Simulation summary

With ωB97X-D3(BJ), we obtain for the reactant-side complex (gas-phase insertion, ReCl5 + SiCl2 → Re(SiCl3)Cl4) (2S+1 = 3) a Re–Cl separation for the bond that undergoes scission in the reaction of 2.46 Å, a Mayer bond order for the rhenium–chlorine bond that undergoes cleavage in the reaction of 0.57, a Re–Si distance (bond formed in the reaction) of 3.43 Å, a rhenium-silicon bond order from Mayer analysis for the bond that the reaction forms of 0.02, a Si–Cl distance (bond formed in the reaction) of 2.34 Å and a silicon-chlorine bond order from Mayer analysis for the bond that the reaction forms of 0.66.